[PBEsol] Pd3Ni5Ge4 in Pm, zinc dopant on a palladium site (Zn_Pd) (site 1 of 3), 1 of 6 replaced: substitution energy E_sub = 0.68 eV
[HSE06] Sc6Al2CO in Fm-3m, zinc dopant on an aluminum site (Zn_Al), 1 of 8 replaced: substitution energy E_sub = 0.34 eV
[PBEsol] CaMg2MnSe4 in Fmmm, phosphorus dopant on a selenium site (P_Se) (next to 1 Ca, 4 Mg and 1 Mn), 1 of 16 replaced: substitution energy E_sub = 1.70 eV
[r2SCAN] ordered Mg0.2Hg0.8Te in Cm, bismuth dopant on a tellurium site (Bi_Te) (site 5 of 5), 1 of 15 replaced: substitution energy E_sub = 1.54 eV
[r²SCAN+SOC] cubic perovskite BaNbO3, rhenium dopant on a niobium site (Re_Nb), 1 of 8 replaced: substitution energy E_sub = 3.80 eV
[MACE-MPA-0 (machine-learned potential)] Eu2Sn2O7 in Fd-3m, S substituting for O (next to 4 Eu), 1 in 28: substitution energy E_sub = 4.11 eV
[PBEsol] Rb2Ba3Cu2Sb2S10 in P-1, arsenic dopant on a sulfur site (As_S) (next to 1 Sb), 1 of 20 replaced (remark: doubtful): substitution energy E_sub = 2.45 eV
[TM] TiMo5IrAg in Pmm2, cadmium dopant on a silver site (Cd_Ag), 1 of 4 replaced (remark: doubtful: it includes the strain energy of another functional's geometry): substitution energy E_sub = -0.11 eV
[PET-MAD-S 1.6 (machine-learned potential)] ScHfZr2N in P2/m, W substituting for Zr, 1 in 12: substitution energy E_sub = 1.58 eV
[r²SCAN+rVV10] Y3Ag2Al7 in C2/m, Ni substituting for Al (6-fold site), 1 in 21 (remark: doubtful: it includes the strain energy of another functional's geometry): substitution energy E_sub = 0.06 eV
[SevenNet-0 (machine-learned potential)] MgZn4O5 in Immm, Al substituting for Zn (site 1 of 2), 1 in 20: substitution energy E_sub = -2.56 eV
[PET-OMat-S (machine-learned potential)] Ti5Se4 in I4/m, Ru substituting for Ti (7-fold site), 1 in 15: substitution energy E_sub = 1.52 eV
[HSE06] L12 MnPt3 in Pm-3m, Ga substituting for Mn, 1 in 8 (remark: doubtful: it includes the strain energy of another functional's geometry): substitution energy E_sub = 0.19 eV
[PBEsol] KNbO3 in Amm2, Ga substituting for Nb, 1 in 6: substitution energy E_sub = 7.30 eV
[r2SCAN] ordered Ga0.8Al0.2N in Imm2, oxygen dopant on a nitrogen site (O_N) (next to 4 Ga), 1 of 25 replaced: substitution energy E_sub = -0.55 eV
[rMS-RPBEl] ordered RhGa0.25Al0.75 in P4/mmm, ruthenium dopant on a rhodium site (Ru_Rh), 1 of 16 replaced (remark: doubtful: it includes the strain energy of another functional's geometry): substitution energy E_sub = 0.33 eV
[vdW-DF3-opt2] BaAuCu in P-6m2, platinum dopant on a gold site (Pt_Au), 1 of 8 replaced (remark: doubtful: it includes the strain energy of another functional's geometry): substitution energy E_sub = -0.17 eV
[r2SCAN] CaAl2O4 in P21/m, lead dopant on a calcium site (Pb_Ca), 1 of 4 replaced: substitution energy E_sub = 5.13 eV
[LDA] In3P2As in P-4m2, tin dopant on an indium site (Sn_In) (site 2 of 3), 1 of 24 replaced (remark: doubtful: it includes the strain energy of another functional's geometry): substitution energy E_sub = 0.91 eV
[r2SCAN] Fe2B in I4/mcm, molybdenum dopant on an iron site (Mo_Fe), 1 of 16 replaced (remark: doubtful: it includes the strain energy of another functional's geometry): substitution energy E_sub = 0.91 eV
[MACE-MPA-0 (machine-learned potential)] Fe2NiAl3 in P4/mmm, gallium dopant on an aluminum site (Ga_Al) (next to 6 Al, 4 Fe and 4 Ni), 1 of 12 replaced: substitution energy E_sub = 0.54 eV
[HSE06] Hf2TiPt2Ni2As4 in Pm, palladium dopant on a nickel site (Pd_Ni) (9-fold site), 1 of 6 replaced: substitution energy E_sub = -0.03 eV
[HSE06] LuHCl, oxygen dopant on a hydrogen site (O_H) in a sheet, 1 of 8 replaced (remark: doubtful: it includes the strain energy of another functional's geometry): substitution energy E_sub = -5.07 eV
[PBEsol] YCo2Ge2 in Cmme, Pd substituting for Co (5-fold site), 1 in 12: substitution energy E_sub = -0.46 eV
[HSE06] Si7CGe6 in R3, gallium dopant on a silicon site (Ga_Si) (site 2 of 3), 1 of 14 replaced (remark: doubtful: it includes the strain energy of another functional's geometry): substitution energy E_sub = 0.53 eV
[SOGGA] β-Ti3Au in Pm-3n, Ag substituting for Ti, 1 in 24 (remark: doubtful: it includes the strain energy of another functional's geometry): substitution energy E_sub = 1.12 eV
[PBEsol] NbFeNiGa in I-4m2, zinc dopant on an iron site (Zn_Fe), 1 of 8 replaced: substitution energy E_sub = 0.83 eV
[LDA] monoclinic Y2O3 in C2/m, selenium dopant on an oxygen site (Se_O) (site 5 of 5), 1 of 18 replaced (remark: doubtful: it includes the strain energy of another functional's geometry): substitution energy E_sub = 5.08 eV
[HSE06] Fe3Si in Fm-3m, Au substituting for Si, 1 in 8 (remark: doubtful: it includes the strain energy of another functional's geometry): substitution energy E_sub = 0.83 eV
[r2SCAN] Sn3GeSSe7 in P3m1, antimony dopant on a selenium site (Sb_Se) (site 7 of 7), 1 of 28 replaced (remark: doubtful: it includes the strain energy of another functional's geometry): substitution energy E_sub = 2.11 eV
[optB88-vdW] TaPd2 in Immm, tin dopant on a tantalum site (Sn_Ta), 1 of 9 replaced (remark: doubtful: it includes the strain energy of another functional's geometry): substitution energy E_sub = 1.19 eV
[PBEsol] Zr3NbCu2 in P4/mmm, tantalum dopant on a niobium site (Ta_Nb), 1 of 4 replaced: substitution energy E_sub = 0.09 eV